{"formula": "β-Si3N4(0001) slab terminated by 6.0 NH2 and 6.0 NH per square nanometer of surface", "case": "surface N atom (bonded to H and Si, and to Ir of the adsorbate; accepting an H bond from N; 0.2 Å above the adsorbate-free surface's top heavy atom) beside the adsorbed product of the step N-H* + Ir(acac)3 → N-Ir(acac)2* + Hacac, at a coverage of 0.67/nm²", "xc": "HSE06 ΔSCF on r2SCAN+rVV10 geometries", "remark": "its lab check passed, but had no case like this; the product may have lower forms", "N 1s core-electron binding energy (CEBE) from the adsorbate-free substrate's vacuum level on a scale anchored to one measured line [eV]": 400.24, "N 1s core-level shift with respect to the substrate line [eV]": -0.19}
{"formula": "hydroxylated α-cristobalite SiO2(101) (single silanols, 4.9 OH/nm²)", "case": "N atom (in a molecule with no bond to the surface; bonded to 2 C and Sn; accepting an H bond from O; one of 3 alike) of intact adsorbed Sn(NMe2)4, at a coverage of 0.61/nm²", "xc": "HSE06 ΔSCF on r2SCAN+rVV10 geometries", "remark": "its lab check passed, but had no case like this", "N 1s core-electron binding energy (CEBE) from the adsorbate-free substrate's vacuum level on a scale anchored to one measured line [eV]": 404.65}